Computed values

| Compound | Space group | System | Theory | Remark | Result |
|---|---|---|---|---|---|
| CoAl | Pm-3m | P trapped at a vacancy of Co, P next to 8 Al and 6 Co | RPBE on rescaled r²SCAN geometries | not checked against measurements; run without spin, though r2SCAN would give the crystal moments; the small cell strains the interstitial, raising its energy | ZPE-uncorrected E_bind(P_i–vacancy) with attraction taken as positive 3.74 eV; trapping energy of interstitial phosphorus at the vacancy (positive if trapping is favourable, including r2SCAN zero-point energy) 3.78 eV |
| tantalum heminitride | P-31m, no. 162 | V_Ta–P complex, P environment: 5 Ta + 1 N, off-lattice host N | r²SCAN | not checked against measurements; the lowest interstitial has a host atom off its site, which may take a high barrier to reach; in the undisturbed crystal it would dissolve less, bind to vacancies more strongly and perhaps move faster | ZPE-uncorrected E_bind(P_i–vacancy) with attraction taken as positive 2.38 eV; ZPE-corrected binding energy of interstitial phosphorus to the vacancy (positive for attraction) 2.40 eV |